compound & space group & case & functional & remark & result \\
\hline
Ag1 Au2 Cu1 & Immm, #71 & - & DFT (PBEsol) & - & average DOS within approximately ±0.2 eV of the Fermi level 0.262 states/eV per atom; average Fermi velocity 11.04 10⁵ m/s; VRH shear modulus G 30.47 GPa; Young's modulus (Voigt–Reuss–Hill average) 85.89 GPa; direction-averaged ωp 8.063 eV; ρ0λ averaged over transport directions 9.402 10⁻¹⁶ Ω m² \\
As1 Br3 Zn3 & Pm, #6 & - & DFT (PBEsol) & - & average volume per atom 27 Å³/atom \\
HfTiNb2Ge2 & I4mm & - & r2SCAN meta-GGA & - & average DOS within approximately ±0.2 eV of the Fermi level 0.487 states/eV per atom \\
Sb1 Sc1 Se1 & P4/nmm, #129 & uniaxial strain ∥ [001]: +4.5% & r²SCAN+SOC & doubtful & energy difference ΔE with respect to the unstrained lattice 13.81 meV/atom \\
Cd1 K1 P1 & P-6m2, #187 & - & DFT (PBEsol) & - & min. optical phonon freq. at Γ (imag. as negative) 91.82 1/cm \\
Hg1 Mn2 Y1 & R3m, #160 & - & BEEF-vdW & - & average DOS within approximately ±0.2 eV of the Fermi level 0.986 states/eV per atom; average Fermi velocity 1.887 10⁵ m/s; DOS spin polarization near EF -52.36 %; highest spin moment of any atom 2.622 μ_B \\
Al2 In2 La1 Y1 & P-3m1, #164 & - & r2SCAN meta-GGA & - & min. optical phonon freq. at Γ (imag. as negative) 62.49 1/cm \\
CrGa2Te4 & P-3m1 & - & rVV10 & - & average DOS within approximately ±0.2 eV of the Fermi level 0.406 states/eV per atom; DOS spin polarization near EF 38.16 %; VRH shear modulus G 13.76 GPa; Young's modulus (Voigt–Reuss–Hill average) 36.30 GPa; elastic tensor component C11 59.81 GPa; elastic tensor component C12 24.74 GPa \\